We ran r2SCAN+U+rVV10 on NiO2 [Fd-3m] and found that its total magnetic moment per atom is 0.00 Bohr magnetons per atom.

When HfSiTa [P4/nmm] is calculated with DFT (r2SCAN), the total magnetic moment per atom is 0.00 Bohr magnetons per atom.

When AgAuAs2Te2 [P21] is calculated with r2SCAN+rVV10, the total magnetic moment per atom is 0.00 Bohr magnetons per atom.

We ran DFT (r2SCAN) on A15 Mo3Ge [Pm-3n] and found that its total magnetic moment per atom is 0.00 Bohr magnetons per atom.

When AlF$_4$NO [Pbcm] is calculated with r2SCAN+rVV10, the total magnetic moment per atom is 0.00 Bohr magnetons per atom.

We ran rev-vdW-DF2 on Ag$_2$LiPt$_2$ [R-3m] and found that its total magnetic moment per atom is 0.00 Bohr magnetons per atom.

We ran DFT (r2SCAN) on Hf$_6$N$_{15}$Sc$_8$Zn [R-3m] and found that its total magnetic moment per atom is 0.00 Bohr magnetons per atom.

When BaWO3F2 [Pbcm] is calculated with DFT (r2SCAN), the total magnetic moment per atom is 0.00 Bohr magnetons per atom.

We ran r2SCAN+rVV10 on Co$_2$Se$_4$Zn [Fd-3m] and found that its total magnetic moment per atom is 0.00 Bohr magnetons per atom.

When AlPTe$_2$Zn$_2$ [Cmc2$_1$] is calculated with DFT (r2SCAN), the total magnetic moment per atom is 0.00 Bohr magnetons per atom.

We ran r2SCAN+U on Nd$_2$Ti$_2$O$_7$ (neodymium dititanate) [P2$_1$] (remark: 4f moments left out) and found that its total magnetic moment per atom is 0.00 Bohr magnetons per atom.

When Cu$_3$GeO$_4$ [R3m] is calculated with DFT (r2SCAN) (remark: the magnetic order is undecided), the total magnetic moment per atom is 0.12 Bohr magnetons per atom.

We ran DFT (r2SCAN) on C$_2$Cl$_2$Hf$_2$NSc$_2$ [P-3m1] and found that its total magnetic moment per atom is 0.00 Bohr magnetons per atom.

When MnSn$_4$ [Im-3m] is calculated with DFT (r2SCAN), the total magnetic moment per atom is 0.78 Bohr magnetons per atom.

When FeGeW [F-43m] is calculated with r2SCAN+rVV10, the total magnetic moment per atom is 0.00 Bohr magnetons per atom.

When PdPtTeS [P42212] is calculated with hybrid DFT (HSE06), the total magnetic moment per atom is 0.00 Bohr magnetons per atom.

We ran DFT (r2SCAN) on Ga$_2$Li$_2$Pt$_2$TiZr [R3m] and found that its total magnetic moment per atom is 0.00 Bohr magnetons per atom.

When tungsten aluminium boride MAB phase is calculated with r2SCAN+rVV10, the total magnetic moment per atom is 0.00 Bohr magnetons per atom.

When PbSnC$_4$N$_2$H$_{16}$I$_4$Br$_2$ [P1] is calculated with optB86b-vdW, the total magnetic moment per atom is 0.00 Bohr magnetons per atom.

When C$_4$ScTi$_3$ [Pm-3m] is calculated with DFT (r2SCAN), the total magnetic moment per atom is 0.00 Bohr magnetons per atom.

We ran DFT (r2SCAN) on Ti2MnNi3Sb3 [C2] (remark: the magnetic order is undecided) and found that its total magnetic moment per atom is 0.54 Bohr magnetons per atom.

We ran DFT (r2SCAN) on As$_2$GeSi [Pm] and found that its total magnetic moment per atom is 0.00 Bohr magnetons per atom.

We ran DFT (r2SCAN) on pyrochlore yttrium digermanate and found that its total magnetic moment per atom is 0.00 Bohr magnetons per atom.

When SrCa2LaIr [P4/mmm] is calculated with DFT (r2SCAN), the total magnetic moment per atom is 0.00 Bohr magnetons per atom.

When Ga$_3$NbRu$_4$ [Im-3m] is calculated with DFT (r2SCAN), the total magnetic moment per atom is 0.00 Bohr magnetons per atom.

When OTi$_5$ [Immm] is calculated with DFT (r2SCAN), the total magnetic moment per atom is 0.00 Bohr magnetons per atom.

We ran DFT (r2SCAN) on IrSiV$_6$ [F4$_1$32] and found that its total magnetic moment per atom is 0.00 Bohr magnetons per atom.

We ran r2SCAN+rVV10 on Cu$_2$HgZn$_2$ [I4/mmm] and found that its total magnetic moment per atom is 0.00 Bohr magnetons per atom.

When GaIn$_2$Li$_3$Te$_6$ [I-42d] is calculated with DFT (r2SCAN), the total magnetic moment per atom is 0.00 Bohr magnetons per atom.

When BaPt$_3$Zn$_2$ [P6/mmm] is calculated with DFT (r2SCAN), the total magnetic moment per atom is 0.00 Bohr magnetons per atom.

When AlAsSi$_8$ [Pmn2$_1$] is calculated with r2SCAN+rVV10, the total magnetic moment per atom is 0.00 Bohr magnetons per atom.

When SbO$_2$ (antimony(III,V) oxide) [Pbcn] is calculated with r2SCAN+rVV10, the total magnetic moment per atom is 0.00 Bohr magnetons per atom.